S on C's site next to vanadium (V, which isn't a vacancy) on Si's site in 4H-SiC [P63mc] (4H polytype, charge +1, spin 1, on the quasi-cubic site of C and the quasi-cubic site of Si, about C3v symmetry, nucleus: Si with 4 C at 1.84 to 1.90 Å, 3.16 Å from the atom with the most spin, mean of 6 alike) was studied in PBEsol on HSE06 geometries (remark: the isotropic part lacks core polarization), where its isotropic hyperfine constant a(²⁹Si) equals -6.34 MHz and its ²⁹Si anisotropic HFCC A$_{aniso}$ (A∥ = A$_{iso}$ + 2A_aniso) equals -0.51 MHz.
Zn on Si's site next to interstitial Li in diamond cubic Si [Fd-3m] (charge 0, spin 1/2, about C1 symmetry, nucleus: Si with 3 Si at 2.33 to 2.37 Å, 1 Zn at 2.50 Å and 1 Li at 2.68 Å, with the most spin) was studied in DD-PBE0 on HSE06 geometries (remark: probably depends on the cell's size; the isotropic part lacks core polarization), where its isotropic hyperfine constant a(²⁹Si) equals -53.4 MHz and its ²⁹Si anisotropic HFCC A$_{aniso}$ (A∥ = A$_{iso}$ + 2A_aniso) equals -20.0 MHz.
Within DD-PBE0 on HSE06 geometries, S on O's site next to a vacancy of O in α-quartz SiO2 [P3221] (charge +1, spin 1/2, about C1 symmetry, nucleus: Si with 4 O at 1.58 to 1.81 Å, part of the defect, 4.5 Å from the atom with the most spin) (remark: this charge is never the stable one; the isotropic part lacks core polarization) is found to have an isotropic hyperfine constant a(²⁹Si) of 0.08 MHz and a ²⁹Si anisotropic HFCC A$_{aniso}$ (A∥ = A$_{iso}$ + 2A_aniso) of -0.22 MHz.
Within HSE06 hybrid DFT, a $\mathrm{V_{O}}$-$\mathrm{La_{Hf}}$ pair in hafnon (HfO$_{4}$Si) (charge +2, spin 1/2, about C1 symmetry, nucleus: Si with 4 O at 1.61 to 1.65 Å, 2.88 Å from the atom with the most spin) (remark: the defect's images may have set the spin's place; the isotropic part lacks core polarization) is found to have an isotropic hyperfine constant a(²⁹Si) of 11.7 MHz and a ²⁹Si anisotropic HFCC A$_{aniso}$ (A∥ = A$_{iso}$ + 2A_aniso) of -0.53 MHz.
$\mathrm{W_{i}}$ in zinc-blende GeSi (an ordered alloy, charge +1, spin 1/2, about C3v symmetry, nucleus: Si with 4 Ge at 2.39 to 2.41 Å, 4.6 Å from the atom with the most spin, mean of 6 alike) was studied in r²SCAN on HSE06 geometries (remark: sensitive to the k-mesh; the isotropic part lacks core polarization), where its isotropic hyperfine constant a(²⁹Si) equals 3.11 MHz and its ²⁹Si anisotropic HFCC A$_{aniso}$ (A∥ = A$_{iso}$ + 2A_aniso) equals 0.29 MHz.
C on N's site next to Si on N's site in β-Si3N4 [P63/m] (charge +1, spin 1/2, on the N site with 3 Si at a mean 1.73 Å and the N site with 3 Si at a mean 1.73 Å, about C1 symmetry, nucleus: Si with 1 C at 1.88 Å and 3 Si at 2.21 to 2.32 Å, part of the defect and with the most spin) was studied in DD-PBE0 on HSE06 geometries (remark: this charge is never the stable one; the isotropic part lacks core polarization), where its isotropic hyperfine constant a(²⁹Si) equals 19.3 MHz and its ²⁹Si anisotropic HFCC A$_{aniso}$ (A∥ = A$_{iso}$ + 2A_aniso) equals -55.5 MHz.
A $\mathrm{O_{N}}$-$\mathrm{Al_{Si}}$ pair in sinoite (N$_{2}$OSi$_{2}$) (charge +1, spin 1/2, about C1 symmetry, nucleus: Si with 1 O at 1.61 Å and 3 N at 1.70 to 1.78 Å, 1.78 Å from the atom with the most spin) was studied in DD-PBE0 on HSE06 geometries (remark: the isotropic part lacks core polarization), where its isotropic hyperfine constant a(²⁹Si) equals 25.9 MHz and its ²⁹Si anisotropic HFCC A$_{aniso}$ (A∥ = A$_{iso}$ + 2A_aniso) equals 0.29 MHz.